Simulation summary

Q: What does HSE06 give for As2 Ce2 O2 Pd1 Ti1 [P-4m2, no. 115]?
A: The theoretical energy gap is 0.6 eV.